r2SCAN+rVV10 gives a single aluminum adatom on copper (100) subjected to 1.5% in-plane biaxial compression a shortest adatom–Cu bond length at the saddle point of the hop with the lowest activation energy of 2.33 Å, an adatom z coordinate at the saddle point of the easiest hop, with the clean surface's topmost atom at z = 0 of 1.90 Å, a Bader charge at the saddle point of the lowest-barrier hop of 0.81 e and a size of the adatom's Hirshfeld spin moment at the activated state of the easiest hop of 0.00 Bohr magnetons. HSE06 predicts that As on N's site next to interstitial N in wurtzite GaN (space group P63mc) (net spin 1 μB at charge 0 and 0 μB at charge -1) (remark: the pair isn't bound at some charges; such energies were too low in their lab check) has a vertical electron photoionization energy of the defect in charge state -1 of 1.03 eV and a photon energy of vertical emission on hole capture at charge -1, if radiative of 2.19 eV.